[SG4] Zn2PSb2As (No. 9) (remark: doubtful: it includes the strain energy of another functional's geometry): mixing energy relative to Zn2PSb3 and Zn2PAs3 in the Cmc21 structure = -4.228 meV atom⁻¹